Task: estimate the r²SCAN result for Mg2Pt2Al3 (C2/m) (remark: metallic, and in good metals electrons carry most of the heat).
Answer: Pugh ratio (K/G) 1.78, speed of longitudinal sound waves 5.07 km s⁻¹, S-wave velocity V$_S$ 2.87 km s⁻¹, average acoustic velocity 3.20 km s⁻¹, characteristic Debye temperature Θ 369 K and minimum lattice thermal conductivity 0.91 W m-1 K-1

Task: estimate the r²SCAN result for Zn$_2$Al$_2$S$_5$ (No. 4).
Answer: Pugh ratio (K/G) 1.57, speed of longitudinal sound waves 5.32 km s⁻¹, S-wave velocity V$_S$ 3.12 km s⁻¹, average acoustic velocity 3.46 km s⁻¹, characteristic Debye temperature Θ 375 K and minimum lattice thermal conductivity 0.85 W m-1 K-1

Q: What does r2SCAN+rVV10 give for Br4 In1 K2 Rb1 (P2/m)?
A: The Pugh ratio (K/G) is 2.37, the speed of longitudinal sound waves is 2.88 km s⁻¹, the S-wave velocity V$_S$ is 1.49 km s⁻¹, the average acoustic velocity is 1.67 km s⁻¹, the characteristic Debye temperature Θ is 150 K and the minimum lattice thermal conductivity is 0.30 W m-1 K-1.

Task: estimate the r2SCAN+rVV10 result for Be1 Hg1 Te2 (I-42d).
Answer: Pugh ratio (K/G) 2.08, speed of longitudinal sound waves 3.49 km s⁻¹, S-wave velocity V$_S$ 1.89 km s⁻¹, average acoustic velocity 2.11 km s⁻¹, characteristic Debye temperature Θ 207 K and minimum lattice thermal conductivity 0.44 W m-1 K-1